According to PBEsol, AgKTe (No. 129) (+1.5% [100] uniaxial strain) has an atomic volume of 29 A^3/atom.

At the PBE level, CLi₆S (No. 187) (-1.5% isotropic strain within the (0001) plane) shows an atomic volume of 12 A^3/atom.